ZnTe₂O₅ in Pbcn, no. 60
functional: r2SCAN meta-GGA
formation energy: -1.21 eV/atom

In₂ZnTe₄ in I-42m, no. 121
functional: r²SCAN+rVV10
formation energy: -0.47 eV/atom